r²SCAN+rVV10 predicts that the reaction Mg-O + HCl → Mg-Cl + H-O of one molecule with one Mg-O bond in glassy MgSiO3 (at one 1.88 Å bond picked for a low product, with the attacked Mg bonded to 4 O, and the leaving O to 1 Si and 2 Mg at angles of 118° and 119° to the bond, before the molecule comes) (remark: a learned potential made the glass) has a Bader charge of the attacked Mg of 1.68 e and a Bader charge of the leaving O of -1.63 e.